| compound | space group | functional | remark | longitudinal sound speed in the polycrystalline material [km s⁻¹] | polycrystalline shear wave velocity [km s⁻¹] | elastic Debye temperature θ_D [K] |
|---|---|---|---|---|---|---|
| CsKHgTe | F-43m | PET-OMat-S (machine-learned potential) | - | 1.968 | 1.045 | 99.52 |
| HfZr₃O₂ | C2/m | GGA-PBEsol | - | 5.966 | 3.461 | 460.4 |
| SrAgZn₂Sn | Imm2 | GGA-PBEsol | - | 3.661 | 1.882 | 224.0 |
| Sc₆SnSi₂Te₃ | C2/m | GGA-PBEsol | doubtful: it relaxed to a cell whose proportions differ from the given one's by over 8% | 4.895 | 2.710 | 316.1 |
| Fe₅CoAl₃Si₃ | Imm2 | GGA-PBEsol | - | 8.031 | 4.640 | 696.9 |
| LiHfPtAl | F4̄3m | PET-OMAD-S (machine-learned potential) | - | 4.633 | 2.527 | 337.3 |
| ZrSc₃Fe₂Pd₂ | I4mm | GGA-PBEsol | - | 5.377 | 2.694 | 356.6 |
| ZrTiVN₃ | Imm2 | GGA-PBEsol | - | 8.637 | 4.805 | 741.2 |